crystal & space group & method & result \\
\hline
Pd2IrTe6 & P-31m & r2SCAN+rVV10 & states at Fermi level with spin-orbit coupling 0.32 per eV per atom \\
CdSSeZn & P3m1 & r2SCAN shifted to the HSE06 gap & calculated onset above band gap 0.04 eV; onset of direct absorption at 10 per μm 3.61 eV; direct absorption at 589 nm 0.00 per μm; efficiency of an ideal solar cell 0.5 μm thick by direct absorption 16.2 % \\
K3VMo3O13·2H2O & C2/m & r2SCAN & electron density of states mass 19 m_e; effective density of conduction states at 300 K 2e+21 per cm³; distance to the next conduction band 0.08 eV; hole mass 36 m_e; hole density of states mass 11 m_e; effective density of valence states at 300 K 8.8e+20 per cm³ \\
Zn4Ta2O9 & Pbcn & HSE06 & calculated band gap 5.03 eV \\
Ag3Al4AuLa2 & P-4m2 & r2SCAN & volume 21.2 Å³/atom \\
C19H11NO3 & P-1 & r2SCAN+rVV10 & energy above hull 221 meV/atom; cohesive energy 5.58 eV/atom; density 1.55 g/cm³ \\
Sr2Rh2As2N & C2/m & r2SCAN & field gradient Vzz (Sr) -2.30 ×10²¹ V/m²; field gradient's asymmetry (Sr) 0.71; quadrupole coupling size (Sr) 17.0 MHz; highest NQR line (Sr) 2.71 MHz; field gradient Vzz (Rh) 2.48 ×10²¹ V/m²; field gradient's asymmetry (Rh) 0.22 \\
BaBe2Cl8Mg & R-3 & r2SCAN & nearest neighbours (Be–Cl) 2.02 Å; nearest neighbours (Mg–Cl) 2.52 Å; nearest neighbours (Ba–Cl) 3.44 Å \\
AgBaSr3 & Pm-3m & r2SCAN & interband ε2 (3 eV) 3.8; interband ε2 (5 eV) 1.6 \\
Ga6RhSr2 & P-3m1 & r2SCAN & nearest neighbours (Rh–Ga) 2.59 Å; nearest neighbours (Sr–Ga) 3.16 Å \\
CoMnO6W & P-31c & HSE06 & calculated band gap 2.79 eV \\
Ag3La2MgSn4 & P-4m2 & r2SCAN & density 7.30 g/cm³ \\
In2SrY & P4/mmm & r2SCAN & states at the Fermi level per eV per atom of its element (Sr 4d) 0.39; states at the Fermi level per eV per atom of its element (Y 4d) 0.92; states at the Fermi level per eV per atom of its element (In 5s) 0.047; states at the Fermi level per eV per atom of its element (In 5p) 0.40 \\
CuIn3Mg12 & P4/mmm & r2SCAN & states at the Fermi level per eV per atom of its element (Cu 3d) 0.059; states at the Fermi level per eV per atom of its element (In 5s) 0.053; states at the Fermi level per eV per atom of its element (In 5p) 0.64 \\
ordered Mg0.5Zn0.5S & Pna2_1 & HSE06 & calculated least direct gap 4.03 eV; calculated band gap with spin-orbit coupling 4.01 eV \\
Na2S6SeV3 & Amm2 & r2SCAN & mean electron mass 0.64 m_e \\